Calculated properties

## ZrSi$_2$ (010) grown on AlN (11$\bar{2}$0)
r2SCAN+rVV10 results
interface dipole: 1.01 eV